Calculated properties

* Bi4SOSe2Cl4 in Cm: optB88-vdW (remark: doubtful: it includes the strain energy of another functional's geometry) formation enthalpy -0.87 eV per atom
* TaNbZn in P4/nmm: SG4 formation enthalpy 0.13 eV per atom
* Y2O2Se (yttrium oxyselenide) in P-3m1: DFT-r2SCAN formation enthalpy -3.44 eV per atom
* Ag2BaCl6Ge in R3: DFT (LDA) (remark: doubtful: it includes the strain energy of another functional's geometry) formation enthalpy -1.25 eV per atom